Within DFT (PBEsol), the (110) surface of Sr3CaS4 in P4/mmm (11.8 Å film) is found to have a γ$_{surf}$ of 0.4 J/m2.
The (11-20) surface of BeZn2Te3 in P3m1 (4.2 Å film) was studied in DFT (PBEsol), where its γ$_{surf}$ equals 0.3 J/m2.
The (11-20) surface of PtB in P-3m1 (6.1 Å film) was studied in DFT (PBEsol), where its γ$_{surf}$ equals 2.0 J/m2.
Within DFT (PBEsol), a (110)-oriented surface of In$_{4}$PdLa in Cmcm, orthorhombic (8.8 Å film) is found to have a γ$_{surf}$ of 1.0 J/m2.
Within DFT (PBEsol), a (110)-oriented surface of ScSbSe in P4/nmm, tetragonal (5.4 Å film) is found to have a γ$_{surf}$ of 0.5 J/m2.
Within DFT (PBEsol), a (010)-oriented surface of Cu$_{5}$Ag in Cmmm, orthorhombic (21.9 Å film) is found to have a γ$_{surf}$ of 1.9 J/m2.
Within DFT (PBEsol), a (10$\bar{1}$0)-oriented surface of CuPt$_{3}$ in R$\bar{3}$m, rhombohedral (5.5 Å film) is found to have a γ$_{surf}$ of 2.2 J/m2.
Within HSE06 hybrid DFT, the (001) MnCO3 surface in P2/c (slab thickness = 11.6 Å) (remark: not the ground state) is found to have a γ$_{surf}$ of 0.4 J/m2.